DFT results

Task: estimate the r²SCAN on r²SCAN+rVV10 geometries result for a surface O atom (bonded to 3 Hf, and to S of the adsorbate; 2.5 Å below the adsorbate-free surface's top heavy atom) beside intact adsorbed SO2 on amorphous HfO2 with 6.7 OH per nm² (coverage 0.84 per nm²) (remark: one small patch, and a learned potential made the glass).
Answer: ground-state Bader charge of O -1.30 e and final-state partial charge on O from Bader analysis, including the charge of the core hole -0.79 e